At the r2SCAN+D3(BJ) level, C6H15N3O7 (P21) (remark: without LO-TO splitting) shows a highest Γ-point phonon frequency of 3432 cm-1. According to MACE-MPA-0 (machine-learned potential), rhombohedral H4Pr2Se (No. 166) has a volume per atom of 15 Å³/atom. At the GGA-PBEsol level, AlNbO4 (Cmcm) (on the lattice of AlVO4) shows a G_VRH of 44.21 GPa, a Young's modulus E in the Hill approximation of 117.8 GPa, a ν_VRH of 0.333, a longitudinal wave velocity of the polycrystalline aggregate of 6.131 km/s, a transverse sound velocity v_t of the polycrystalline aggregate of 3.070 km/s and a Debye temperature derived from elastic moduli of 463.1 K. According to r2SCAN+rVV10, In2AlP3 (C2/m) has a R(589 nm) of 49.55 %, a refractive index at a wavelength of 589 nm of 3.952, an extinction coefficient k at 589 nm of 2.610, a refractive index at a wavelength of 193 nm of 1.115 and an extinction coefficient k at 193 nm of 2.461. At the GGA-PBEsol level, triclinic Ba2Cd2Cu2Te5 (No. 1) (P1-ordered, unlike-pair fraction 59%) shows a volume per atom of 30 Å³/atom. At the HSE06+D3(BJ) level, monoclinic Ba2S2SeTe (No. 6) shows a theoretical minimum direct energy gap of 1.223 eV. At the PET-MAD-S 1.6 (machine-learned potential) level, monoclinic AsSc3Se5Y3 (No. 8) (remark: without LO-TO splitting) shows a highest Γ-point phonon frequency of 246 cm-1. At the r²SCAN level, Ti7Ru (I4/mmm) shows a bulk modulus of 131 GPa. According to MACE-MPA-0 (machine-learned potential), CSi7 (P-4m2) (+3% uniaxial strain along [110]) has a volume per atom of 18 Å³/atom. At the PET-OMat-S (machine-learned potential) level, tetragonal PdSrTe (No. 109) shows a volume per atom of 28 Å³/atom. At the BEEF-vdW level, tetragonal Pt7Ti (No. 139) (+1% (001) biaxial strain) shows a DOS near E_F (about ±0.2 eV) of 0.958 states/eV per atom, a strain energy E_s of 2.360 meV/atom and a direction-averaged in-plane stress σ_ip (positive for tension) of 2.452 GPa. At the GGA-PBEsol level, MnFeCoNi (I-4m2) shows a volume per atom of 10 Å³/atom. According to HSE, orthorhombic NbO6Rb2Ta (No. 44) (lattice fixed to that of K2TaNbO6) has a mean nearest-neighbor separation of 2.088 Å and an avg. NN distance at the Rb site (12 neighbors) of 2.829 Å. According to GGA-PBEsol, rhombohedral KLa2NbO6 (No. 146) has an E_f of -3.0 eV per atom. At the DFT-LDA level, rhombohedral BaIn2O4 (No. 166) shows an E_f of -2.2 eV per atom. According to WC, triclinic Al3CNP2Si (No. 1) (remark: doubtful: it includes the strain energy of another functional's geometry) has a ΔE relative to the Pm ordered structure (62% unlike pairs) of 117.5 meV/atom. According to GGA-PBEsol, Pb2SnZnTe4 (P4/mmm) has a volume per atom of 30 Å³/atom. At the GGA-PBEsol level, orthorhombic Co2Fe2Mn3 (No. 69) shows a DOS near E_F (about ±0.2 eV) of 1.599 states/eV per atom, a spin polarization around the Fermi energy of 9.24 % and a largest atomic spin magnetic moment of 2.248 μB. According to GGA-PBEsol, monoclinic Ag3F7Hf (No. 8) (+1.2% [100] uniaxial strain) (remark: doubtful) has an orientationally averaged effective hole mass (harmonic average) of 6.034 m_0. According to HISS, rhombohedral BiFeO3 (+1% (11-20) biaxial strain) has a net magnetic moment μ of 0.0 μ_B/atom. Experiment gives BiFeO3 (perovskite) a saturation moment per atom of 0.01 μB (in a saturating field, 5 K, weak ferromagnetism of canted antiferromagnet, epitaxial film, SQUID magnetometry). According to PET-OMAD-S (machine-learned potential), tetragonal InY2Zn2 (No. 127) has an elastic constant C44 of 51.69 GPa, a ν_VRH of 0.268, a longitudinal wave velocity of the polycrystalline aggregate of 4.202 km/s, a transverse sound velocity v_t of the polycrystalline aggregate of 2.364 km/s and a Debye temperature derived from elastic moduli of 280.0 K. According to r²SCAN, tetragonal CaCuFeGe2 (No. 119) (-1.2% (001) biaxial strain) (remark: not the ground state; doubtful) has a strain energy E_s of 1.911 meV/atom and a direction-averaged in-plane stress σ_ip (positive for tension) of -1.282 GPa. According to GW (G0W0 from PBE), orthorhombic CaFH (No. 59) has a theoretical band gap E_g of 5.2 eV. According to mTASK, MgPd4Ag4 (I4/mmm) (+3% biaxial strain in the (110) plane) has a DOS near E_F (about ±0.2 eV) of 0.284 states/eV per atom. At the GGA-PBEsol level, ZnSnS (P21/m) shows a wavenumber of the lowest-lying optical phonon at the Brillouin zone centre (negative if imaginary) of 57.16 cm-1. At the HSE12 level, triclinic MgMn2NbO6 (No. 1) shows a net magnetic moment μ of 0.1 μ_B/atom. According to GGA-PBEsol, Ti4TaAl5 (P4/mmm) (+1.6% biaxial strain in the (001) plane) has a DOS near E_F (about ±0.2 eV) of 0.831 states/eV per atom, a strain energy E_s of 4.646 meV/atom and a direction-averaged in-plane stress σ_ip (positive for tension) of 3.127 GPa. At the r2SCAN+D3(BJ) level, monoclinic C3H9ClSi (No. 11) (+3% (100) biaxial strain, out-of-plane dimension fixed) shows a theoretical minimum direct energy gap of 6.388 eV. According to HISS, TiNbRh6In4 (Cmmm) has a theoretical band gap E_g of 0.0 eV. At the AM05 level, monoclinic C2Ge3Si3 (No. 6) (+1.5% (001) biaxial strain, out-of-plane dimension fixed) shows a DOS near E_F (about ±0.2 eV) of 0.160 states/eV per atom. According to HSE, trigonal Bi2Ca3MnO9 (No. 164) has an E_f of -1.7 eV per atom. At the r²SCAN level, rhombohedral B2HfO6Pb (No. 148) shows a Debye temperature derived from elastic moduli of 393.1 K.